Calculated properties

At the r2SCAN+rVV10 level, the reaction aniline → NHPh* + H* (by N-H scission, opening one of the surface's Si-O bonds) on α-cristobalite SiO2(101) slab terminated with OCH3 at 4.9 groups/nm² (1.63 nm² cell) shows a Bader charge of the reacting O atom at the transition state of -1.56 e, a Bader charge of the reacting Si atom at the transition state of 3.31 e, a Bader charge of the reacting N atom at the transition state of -1.48 e and a Bader charge of the reacting H atom at the transition state of 0.55 e.